AlIn3Sb4 (P-43m, no. 215)
functional: PET-OMAD-S (machine-learned potential)
average volume per atom: 33.1 Å^3/atom

H2FeO2 (P-3m1, no. 164), isolated sheet, 1 ML
functional: rev-vdW-DF2
largest atomic spin magnetic moment: 3.614 μ_B